Calculated properties

Within rev-vdW-DF2, the band of the antisymmetric Si-H stretch of SiH2 bonded to Ge and Si (mixed with the Si-H stretch of SiH2 bonded to Si; one mode per cell) at the reacting site after the step Si2H6(g) → Si2H5* + H* (at the two atoms of one dimer (bare Si and bare Ge)) on clean Si(001)-2×1 (2.4 nm² cell) (remark: not checked against measurements; the product may have lower forms) is found to have an infrared intensity (per cell, field normal to the surface) of 2.0 km/mol.

Within rev-vdW-DF2, the band of the Si-O stretch of OH bonded to Si (mixed with the motion of the slab's own bonds; 3 modes per cell) at the reacting site before the step O-H* + Si(nPr)(OMe)3 → O-Si(nPr)(OMe)2* + MeOH on amorphous SiO2 surface model (OH coverage = 4.1 nm⁻²) (1.5 nm² supercell) (remark: not checked against measurements; one small patch, and a learned potential made the glass; less sure, as it couples to atoms that were held) is found to have an infrared intensity (per cell, field normal to the surface) of 98 km/mol.

Within DFT-PBEsol, the band of the scissor of NH2 bonded to Si (7 modes per cell) at the reacting site before the step N-H* + MoCl5 → N-MoCl4* + HCl on β-Si3N4(0001) with 6.0 NH2 and 6.0 NH per nm² (1.5 nm² cell) (remark: not checked against measurements; rough, from few k-points) is found to have an infrared intensity (per cell, summed over both in-plane directions) of 72 km/mol.